{"formula": "(001)-oriented PtSbSe surface", "sg": "P213", "case": "12.7 Å thick film", "xc": "DFT-r2SCAN", "density of states within about 0.2 eV of the Fermi level [states/eV per atom]": 0.233}
{"formula": "CoPtNiSi6", "sg": "P3m1", "case": "neutral platinum-site vacancy, 36-atom supercell, elemental reference states", "xc": "LAK", "remark": "doubtful: it includes the strain energy of another functional's geometry", "formation energy [eV]": 3.1}
{"formula": "KNaSmTaO5", "sg": "P4/nmm", "xc": "DFT-PBEsol", "largest spin moment on one atom [μB]": 4.994}
{"formula": "TlCoBiCl6", "sg": "P312", "case": "(11-20) surface, 6.7 Å film", "xc": "DFT-HSE06", "net magnetic moment [μB/atom]": 0.3}
{"formula": "Zr3InN2", "sg": "P63/mmc", "xc": "DFT (LDA)", "density of states within about 0.4 eV of the Fermi level [states/eV per atom]": 0.501}
{"formula": "(10-10)-oriented BaRhPt2Ga4 surface", "sg": "R-3m", "case": "4.9 Å thick film", "xc": "HISS", "remark": "doubtful: it includes the strain energy of another functional's geometry", "surface energy [J/m2]": 1.1}
{"formula": "Zr3AgZn2", "sg": "P4/mmm", "xc": "DFT-PBEsol", "remark": "doubtful: the k-mesh, or the interpolation on it, may be too coarse", "lattice constant a [Å]": 3.124, "lattice constant c [Å]": 11.24}
{"formula": "Y2Pd5Si2", "sg": "P4/mmm", "case": "Sn substituting for Si, 1 in 8", "xc": "DFT-r2SCAN", "density of states within about 0.4 eV of the Fermi level [states/eV per atom]": 0.330}
{"formula": "(100)-oriented NbAsO5 surface", "sg": "P4/n", "case": "16.5 Å thick film", "xc": "DFT-PBEsol", "surface energy [J/m2]": 1.1}
{"formula": "ordered Hf0.75Ti0.25S1.25Se0.75", "sg": "Cm", "case": "isolated sheet, thickness of 2 layers", "xc": "HSE06+D3(BJ)", "theoretical band gap [eV]": 1.2}
{"formula": "ZrNi4In", "sg": "F-43m", "case": "tin replacing indium, 25% Sn-doped", "xc": "SCAN", "density of states within about 0.4 eV of the Fermi level [states/eV per atom]": 0.798}
{"formula": "(100)-oriented HfCuGe2 surface", "sg": "P4/nmm", "case": "7.5 Å thick film", "xc": "DFT-r2SCAN", "work function [eV]": 4.5}
{"formula": "Ni3Sn2Sb", "sg": "Cmcm", "xc": "DFT-r2SCAN", "volume [Å³/atom]": 17}
{"formula": "InGa4AlP6", "sg": "Pmm2", "case": "neutral P vacancy (site 1 of 6), 24-atom cell", "xc": "DFT-r2SCAN", "mean outward shift of the defect site's first shell of neighbours [Å]": -0.110, "largest shift of a host atom [Å]": 0.882}
{"formula": "RbLiZnO2", "sg": "I-4m2", "case": "(100) surface, 3.5 Å film", "xc": "r2SCAN+D3(BJ)", "ionization energy [eV]": 4.1}
{"formula": "Cs2InCrCl6", "sg": "Fm-3m", "xc": "DFT-HSE06", "remark": "not the ground state", "lattice constant a [Å]": 10.79, "density [g/cm³]": 3.415, "mean distance to the nearest neighbour [Å]": 2.726, "mean distance from Cl to its nearest neighbour [Å]": 2.368}